DFT results

crystal, symmetry, method, result
Au₅SbS₄, Cc, r2SCAN+rVV10, formation energy -0.09 eV per atom
K₆MgSi₈, P2₁2₁2₁, HSE06 hybrid DFT, calculated band gap 2.34 eV
Li₄CaSeI₄, P3m1, r2SCAN meta-GGA, bulk modulus 20 GPa
Tl₂CuFeGa₂Te₆, P4̄m2, r2SCAN+rVV10, formation energy -0.27 eV per atom